Crystal; Space group; System; Theory; Remark; Result
cubic BaFeO3; -; -; LDA; -; "N(E) within ~0.4 eV of EF 0.277 states/eV per atom; spin polarization near the Fermi level -24.95 %; maximum site-projected spin moment 2.789 Bohr magnetons"
Ti8ZnSb2; No. 2; neutral titanium-site vacancy (V_Ti) (site 3 of 4), 33-atom simulation cell; r²SCAN+SOC; doubtful: the average over energy may be far from the value at the Fermi level itself, and can even change the other way; N(E) within ~0.4 eV of EF 1.069 states/eV per atom
Sr2Au3AgGa4; P-4m2; neutral Sr vacancy, 30-atom cell; PBEsol; -; N(E) within ~0.4 eV of EF 0.449 states/eV per atom
Zr3InN; No. 63; -; TM; -; N(E) within ~0.4 eV of EF 0.582 states/eV per atom
Ba2CaAu; No. 160; -; MS-PBEl; -; N(E) within ~0.4 eV of EF 1.075 states/eV per atom
Ba2Au4Zn3Ga; No. 115; neutral gold-site vacancy (V_Au) (site 1 of 3), 30-atom simulation cell; PBEsol; -; N(E) within ~0.4 eV of EF 0.501 states/eV per atom
NbRu2Cu; No. 123; neutral ruthenium on the copper site (Ru_Cu), 32-atom simulation cell; HSEsol; -; N(E) within ~0.4 eV of EF 0.569 states/eV per atom
Nb4AlC3; P63/mmc; Li substituting for Al, 25% Li; r2SCAN; -; N(E) within ~0.4 eV of EF 0.314 states/eV per atom
Ru2AgCu3; No. 6; -; PBEsol; -; N(E) within ~0.4 eV of EF 1.077 states/eV per atom
HfPt2NiSi4; No. 6; germanium-on-silicon substitution (Ge_Si) (next to 2 Ni), on 1 of 16 sublattice sites; HSE06; -; N(E) within ~0.4 eV of EF 0.254 states/eV per atom
Y3Cu2Au; P4/mmm; -; LDA; -; N(E) within ~0.4 eV of EF 0.725 states/eV per atom
Ca2Au4AgAl3; P-4m2; neutral O interstitial, 30-atom cell; HSE06; -; N(E) within ~0.4 eV of EF 0.336 states/eV per atom
Mg5Zn2In; No. 69; -; HISS; -; N(E) within ~0.4 eV of EF 0.332 states/eV per atom
MoWPt4; Pmmn; -; PBEsol; -; N(E) within ~0.4 eV of EF 0.543 states/eV per atom
BaMgGa3; No. 119; neutral interstitial boron atom (B_i), 25-atom simulation cell; PBEsol; -; N(E) within ~0.4 eV of EF 0.374 states/eV per atom
TiPtTe4; No. 164; arsenic-on-tellurium substitution (As_Te) (next to 3 Ti), on 1 of 16 sublattice sites; r²SCAN+D3(BJ); doubtful; N(E) within ~0.4 eV of EF 0.326 states/eV per atom
ScWF6; No. 225; tantalum-on-tungsten substitution (Ta_W), on 1 of 4 sublattice sites; PBEsol; doubtful: a missing or small moment may come from starting with too little spin, or none; N(E) within ~0.4 eV of EF 0.879 states/eV per atom
1T-niobium disulfide; No. 164; -; rev-vdW-DF2; -; N(E) within ~0.4 eV of EF 0.530 states/eV per atom
D0c Pt3Al; -; vanadium-on-aluminum substitution, on 1 of 8 sublattice sites; r2SCAN; -; N(E) within ~0.4 eV of EF 0.510 states/eV per atom
Sr2Ru2As2N; No. 12; germanium-on-arsenic substitution (Ge_As), on 1 of 8 sublattice sites; HSE06; -; N(E) within ~0.4 eV of EF 0.390 states/eV per atom
Pt2PdAl; No. 127; -; HSE06; -; N(E) within ~0.4 eV of EF 0.434 states/eV per atom
MgV2O4; No. 74; selenium-on-oxygen substitution (Se_O) (next to 2 Mg and 2 V), on 1 of 16 sublattice sites; MS-PBEl; -; "N(E) within ~0.4 eV of EF 0.145 states/eV per atom; spin polarization near the Fermi level 99.99 %; total magnetic moment per cell 16 Bohr magnetons; maximum site-projected spin moment 1.980 Bohr magnetons"
cubic Laves phase PuPt2; -; neutral platinum on the plutonium site (Pt_Pu), 24-atom simulation cell; LDA; -; "N(E) within ~0.4 eV of EF 2.181 states/eV per atom; spin polarization near the Fermi level 77.14 %; total magnetic moment per cell 34.85 Bohr magnetons; maximum site-projected spin moment 4.881 Bohr magnetons"
Ta4Nb4Pb; No. 44; -; OFR2; doubtful: the cells may differ in a second way, such as a distortion that only some of them made, so their differences needn't come from the stated change; N(E) within ~0.4 eV of EF 0.929 states/eV per atom
Sr2CaPt6PdB2; No. 12; -; r2SCAN; -; N(E) within ~0.4 eV of EF 0.225 states/eV per atom
CoPdAs6; C2/m; -; HSE06; -; N(E) within ~0.4 eV of EF 0.324 states/eV per atom
NbMoCu2Al8; No. 149; neutral aluminum-site vacancy (V_Al) (next to 6 Al, 3 Cu and 3 Nb), 36-atom simulation cell; HSEsol; -; N(E) within ~0.4 eV of EF 0.363 states/eV per atom
Mg2YPd5; No. 139; lead-on-magnesium substitution (Pb_Mg), on 1 of 8 sublattice sites; HSE06; -; N(E) within ~0.4 eV of EF 0.268 states/eV per atom
Sc4Rh7Ge6; No. 229; niobium-on-scandium substitution (Nb_Sc), on 1 of 8 sublattice sites; r²SCAN-L; -; N(E) within ~0.4 eV of EF 0.446 states/eV per atom
Ti3Se5; P-1; -; GFN1-xTB (tight binding); -; N(E) within ~0.4 eV of EF 2.488 states/eV per atom
CaPd4Au8; No. 12; neutral gold-site vacancy (V_Au) (10-fold site), 26-atom simulation cell; r²SCAN+SOC; -; N(E) within ~0.4 eV of EF 0.391 states/eV per atom
Ti2CoCu3Al2; No. 6; zinc-on-aluminum substitution (Zn_Al) (5-fold site), on 1 of 8 sublattice sites; r²SCAN+rVV10+SOC; -; N(E) within ~0.4 eV of EF 0.644 states/eV per atom